DFT results

At the r2SCAN ΔSCF on r2SCAN+rVV10 geometries level, a C atom (in C4F5; bonded to 2 F and C; 3.4 Å above the adsorbate-free surface's top heavy atom) of reacted hexafluorobutadiene (split into C4F5 (on Si) and F (on Si)) on (2×1)-reconstructed Si(100) surface with each dimer atom capped by one H (adsorption density 0.85 nm⁻²) (remark: not checked against measurements; other products may be lower; less sure, as electrons probably drifted into a level that the hole pulls down) shows a core-level C 1s binding-energy shift (relative to C bonded to 2 F and C in gaseous C4F6) of -2.32 eV and a final-state (screening) part of the C 1s shift (relative to C bonded to 2 F and C in gaseous C4F6) of -1.59 eV. According to r2SCAN+rVV10, polar orthorhombic HfO2 with Ce substituting for 12.5% of the cations (single-domain (001) epitaxial film at 0% in-plane biaxial strain, single Hf28Ce4O64 SQS, 1 ∥ long axis, 3 ∥ polarization defined relative to the fluorite phase) (remark: not checked against measurements) has an elastic constant C44 of 91 GPa, an elastic constant C55 of 87 GPa and an elastic constant C66 of 124 GPa. According to optB88-vdW//rev-vdW-DF2, iridium(III) iodide [Fddd, no. 70] (remark: not checked against measurements) has a harmonic enthalpy of formation at 298 K (from solid Ir and I2 gas at 1 bar) of -0.467 eV/atom. According to r²SCAN, an In atom (bonded to 5 O; to 6 O without the defect; 3.76 Å from the defect) at interstitial H (charge +1; as a hydroxyl; nearest metals Ga at 2.4 Å, In at 2.6 Å, Ga at 2.8 Å, Ga at 2.9 Å and Zn at 3.0 Å) in amorphous InGaZnO4 (remark: not checked against measurements; a learned potential made the glass; includes a lasting rearrangement of the glass; without the cell's charged background, about 0.2 eV higher per unit of positive charge; with the core hole its sign may differ) has an initial-state In 1s binding-energy shift (relative to its element's mean in the defect-free film) of -0.11 eV and an initial-state In 1s binding-energy shift (relative to the same atom without the defect) of 0.08 eV. According to CCSD(T)//ωB97X-D3(BJ), the gas-phase dissociation SiCl3(OH) → SiCl3 + OH (remark: not checked against measurements) has a bond dissociation energy at 0 K of 5.58 eV. According to r2SCAN+rVV10, HNEtMe adsorbed on bare monoclinic HfO2(-111) (non-dissociative adsorption, θ = 0.76 nm⁻²) has a net Bader charge on the adsorbate of 0.07 e and a vacuum level shift on adsorption of -0.70 eV. At the r2SCAN+rVV10//rev-vdW-DF2 level, H2 adsorbed on the (110) face of molybdenum already covered with 2.3 cyclopentadienyl ligands per square nanometer (surface cell area 1.75 nm²) (remark: the same calculation in rev-vdW-DF2 missed its lab check on clean surfaces; an adsorbed state may be short-lived) shows an adsorption energy (negative if bound) of -0.52 eV. According to HSE06-D3(BJ)//r2SCAN+rVV10, the reaction Ga(CH3)3(g) → Ga(CH3)2* + CH3* (dissociative adsorption) at the two atoms of one dimer (bare As and bare As) on clean GaAs(001)-c(4×4)β surface (central member of a block of dimers, supercell area 1.28 nm²) (remark: r2SCAN+rVV10 missed its lab check on barriers) has an activation barrier (from the adsorbed state) of 1.36 eV, a transition-state energy (relative to the separated reactants) of 0.62 eV, a reverse barrier of 2.01 eV and an overall barrier (largest rise from any state to a later one) of 1.36 eV.